Relaxed structures from a DFT study of Pd on Si's site in Si3N4 (P63/m)

They can include metastable forms, forms that only their symmetry keeps from distorting, and reference structures, such as a clean host or a free molecule. Many lattices were held, and may come from another functional. Learned potentials proposed many of the starting structures, and made any amorphous part.

A supercell with the defect (96 N, 1 Pd and 71 Si atoms, charge -2), relaxed in HSE06:
168
Lattice="0 -13.173 0 11.4082 -6.5865 0 -3.8027 6.5865 11.6245" pbc="T T T"
N 8.625 -15.351 0.716
Si 5.403 -14.685 0.728
Si 10.021 -14.325 0.729
N 5.234 -12.967 0.675
N 1.36 -11.203 0.717
N 8.969 -11.203 0.727
Si -0.218 -10.488 0.729
Si 7.374 -10.502 0.745
N -0.002 -8.773 0.736
N 4.817 -8.75 0.727
N 7.605 -8.784 0.72
Si 1.592 -8.106 0.732
Si 9.197 -8.115 0.736
Si 6.228 -7.742 0.723
N 1.4 -6.379 0.719
N 9.029 -6.388 0.74
N 5.173 -4.629 0.713
Si 3.595 -3.909 0.725
N 1.028 -2.185 0.727
N 3.805 -2.195 0.72
Si 2.426 -1.154 0.726
N 6.222 -15.239 2.145
N 3.786 -10.98 2.113
N 10.347 -17.55 2.164
Si 7.814 -15.867 2.167
N 2.362 -13.383 2.166
N 9.985 -13.368 2.178
Si 5.164 -12.059 2.191
Si 2.2 -11.654 2.171
Si 9.798 -11.637 2.189
N 6.561 -10.988 2.185
Si 4.009 -9.273 2.188
N 2.415 -8.551 2.187
N 10.043 -8.55 2.187
N 6.227 -6.779 2.16
Si 1.358 -5.418 2.165
Si 8.983 -5.442 2.185
Si 6.014 -5.064 2.17
N -0.012 -4.373 2.17
N 2.78 -4.431 2.167
N 7.609 -4.408 2.181
Si 0.221 -2.658 2.19
N 5.094 -13.115 3.437
N 8.617 -15.352 3.625
Si 5.378 -14.716 3.603
Si 10.005 -14.315 3.635
N 1.264 -11.266 3.585
N 8.966 -11.189 3.632
Si -0.256 -10.481 3.617
N -0.02 -8.767 3.632
N 7.613 -8.768 3.604
N 4.81 -8.672 3.601
Si 1.565 -8.071 3.626
Si 9.195 -8.113 3.636
Si 6.244 -7.726 3.618
N 1.355 -6.354 3.613
N 9.039 -6.381 3.639
N 5.165 -4.656 3.626
Si 3.58 -3.947 3.633
N 3.785 -2.257 3.641
N 1.033 -2.153 3.642
Si 2.478 -1.141 3.628
Si 7.341 -10.502 3.674
N 3.551 -10.729 4.832
Si 2.142 -11.6 5.038
Si 3.971 -9.15 5.041
N 6.597 -10.87 5.124
N 2.405 -8.393 5.084
N -1.436 -6.781 5.091
N 6.223 -6.789 5.083
Si 1.352 -5.43 5.084
Si 8.993 -5.435 5.089
Si 6.017 -5.071 5.081
Si -1.621 -5.045 5.091
N 2.777 -4.45 5.089
N -0.015 -4.378 5.083
N 7.612 -4.407 5.086
Si 0.217 -2.664 5.082
Si 7.806 -2.687 5.079
N 6.208 -2.067 5.063
N -1.371 -1.967 5.09
N 2.434 -0.166 5.094
N -1.042 2.208 5.088
Pd 4.876 -12.027 5.416
N 8.608 -15.358 6.548
N 1.337 -11.219 6.539
Si -0.224 -10.482 6.541
Si 7.379 -10.474 6.538
N -0.016 -8.766 6.543
N 4.801 -8.715 6.518
Si 1.572 -8.073 6.543
Si 9.205 -8.106 6.547
Si -1.407 -7.732 6.542
Si 6.23 -7.738 6.536
N 9.06 -6.38 6.538
N 5.174 -4.638 6.537
Si 3.588 -3.925 6.532
N 1.03 -2.165 6.535
N 3.81 -2.216 6.531
Si 2.449 -1.154 6.531
N 8.988 -11.178 6.559
N 7.622 -8.746 6.587
N 1.362 -6.356 6.553
Si 5.456 -1.63 6.574
N 5.625 -13.182 6.811
Si 5.291 -12.065 8.007
N 3.838 -11.024 7.95
N 6.596 -10.925 8.031
Si 4.027 -9.289 7.955
N 2.427 -8.574 7.976
N -1.422 -6.785 7.999
N 6.196 -6.79 7.996
Si 1.372 -5.416 7.994
Si -1.596 -5.053 7.997
Si 6.018 -5.065 7.995
N -0.001 -4.375 8.001
N 2.784 -4.411 7.992
N 7.63 -4.436 7.991
Si 0.222 -2.664 7.992
Si 7.831 -2.725 8.011
N -1.36 -1.959 8.001
N 2.405 -0.214 7.986
Si -2.397 1.136 7.992
Si 2.228 1.511 7.967
N -1.022 2.189 7.999
N 6.207 -2.189 8.063
N 0.007 -8.779 9.442
N 4.817 -8.769 9.426
Si 1.604 -8.109 9.434
Si -1.379 -7.741 9.447
Si 6.22 -7.742 9.441
N 1.415 -6.382 9.427
Si 3.596 -3.911 9.446
N 1.025 -2.168 9.447
N 3.807 -2.197 9.448
Si 2.435 -1.155 9.442
N -2.365 0.202 9.448
N 1.387 1.965 9.429
Si -0.199 2.677 9.442
Si 7.402 -10.476 9.462
N 7.616 -8.762 9.477
N -2.423 -4.604 9.456
N 5.168 -4.642 9.45
Si -2.2 -1.521 9.453
Si 5.411 -1.544 9.453
N 5.26 0.188 9.498
N -2.772 4.397 9.455
Si 5.199 -12.025 10.915
N 3.811 -10.985 10.893
N 6.584 -10.979 10.909
Si 4.015 -9.265 10.884
N 2.429 -8.567 10.884
N -1.415 -6.791 10.896
N 6.187 -6.795 10.899
Si 1.389 -5.433 10.883
Si -1.588 -5.062 10.901
Si 6.004 -5.07 10.903
N 0.004 -4.391 10.876
N 2.782 -4.398 10.892
N 7.604 -4.401 10.893
Si 0.22 -2.677 10.901
Si 7.818 -2.685 10.907
N -1.368 -1.97 10.906
N 6.234 -1.991 10.92
N 2.4 -0.207 10.892
Si -2.417 1.155 10.893
Si 2.218 1.517 10.888
N -1.012 2.175 10.893
